Computed values

When Nb₃PtTa [Cm, No. 8] is calculated with optB88-vdW (remark: doubtful: it includes the strain energy of another functional's geometry), the energy of mixing from Nb4Pt and Ta4Pt in the C2/m structure is -4.958 meV/atom.
We ran optB88-vdW on Nb₂PtTa₂ [Cm, No. 8] (remark: doubtful: it includes the strain energy of another functional's geometry) and found that its energy of mixing from Nb4Pt and Ta4Pt in the C2/m structure is -0.433 meV/atom.